Calculated properties

We ran HSE06 on Sr₂SiAl₇ (space group P-4m2) and found that its calculated band gap is 0.00 eV. When CsKLi₂Cl₄ (space group Cmmm) is calculated with HSE06, the calculated band gap is 5.47 eV. When AlInGa₄P₄Sb₂ (space group P1) is calculated with HSE06, the calculated band gap is 1.42 eV. When PbSnS₂ (space group R-3m) is calculated with WC, the calculated band gap is 0.00 eV. As measured, PbSnS2 (Pnma) has an optical gap of 1.05 eV. We ran r2SCAN on CsLaSeTe (space group R3m) and found that its calculated band gap is 2.08 eV. When Ir₂RhAl₃ (space group Cmmm) is calculated with LDA, the calculated band gap is 0.00 eV. We ran WC on AgCuIn₄ (space group P4/mmm) and found that its calculated band gap is 0.00 eV. We ran HSE06 on Ge2PtSe2S4 (space group Cm) and found that its calculated band gap is 1.19 eV. When Fe₇Ni (space group Im-3m) is calculated with HSEsol, the calculated band gap is 0.00 eV. We ran LDA on Ga₃As₂Sb (space group P6₃mc) and found that its calculated band gap is 0.00 eV. We ran r²SCAN+D4 on Ag₅Cu₃ (space group P4/mmm) (-1.5% [110] uniaxial strain) and found that its calculated band gap is 0.00 eV. We ran r2SCAN on Mg3Zn3GeO8 (space group C2/m) and found that its calculated band gap is 2.78 eV.